First-principles data

[PBE] Zr2RuFeSe2 (R3m): lattice parameter along the a axis = 4.223 Å, unit-cell edge length c = 20.82 Å
[PET-OMAD-S (machine-learned potential)] rock-salt ClCs (No. 225), (001) surface plane, t_film = 13.8 Å: surface energy = 0.08 J/m^2
[BLYP+D3(BJ)+SOC] Cd4SeTe3 (No. 215): excess enthalpy over a mechanical mixture of F-43m CdTe and F-43m CdSe = 8.281 meV/atom
[revPBE] Sc4InN5 (C2/m), (100) surface, 13.8 Å film (remark: doubtful: it includes the strain energy of another functional's geometry): surface energy = 3.15 J/m^2